Within r²SCAN, PdPt4Ag4 (I4/mmm) is found to have a ρλ product along the least favorable axis of 10.9 ×10⁻¹⁶ Ω m². ErSnGe (Cmcm) was studied in r²SCAN, where its CIELAB lightness L* equals 77, its color coordinate a* equals 4, its colour coordinate b* equals 2 and its metric chroma C*_ab equals 4. K4YPu3O12 (P-1) was studied in r2SCAN+U, where its V_zz(Y) equals 2.10 ×10²¹ V/m² and its EFG asymmetry parameter η at the Y site equals 0.88. Within r²SCAN, Ti3Co2Rh (P4/mmm) is found to have a μ_0M of 0.35 T and a Fermi-level spin polarization of 52 %. La4SnSbN (Cmcm) was studied in r2SCAN+rVV10, where its cell volume per atom equals 29.7 Å³ per atom. Sr2ErPaS6 (P21/c) was studied in r2SCAN+rVV10 shifted to the HSE06 gap, where its real part of the refractive index at 589 nm with the electric field 12° off the a axis equals 2.50, its n at 589 nm along the indicatrix axis 46° from the crystallographic c axis equals 2.52 and its index of refraction for b-polarized light (589 nm) equals 2.53. Within r2SCAN+rVV10, SnTe (Pnma) is found to have an elastic stiffness C44 of 34.6 GPa, an elastic stiffness C55 of 15.1 GPa and an elastic stiffness C66 of 9.3 GPa. Ag2MnGeSe4 (Pmn21) was studied in r2SCAN+rVV10, where its electron effective mass m_e* along the a direction equals 0.18 mₑ, its m_e* along c equals 0.20 mₑ and its electron effective mass along [010] equals 0.22 mₑ.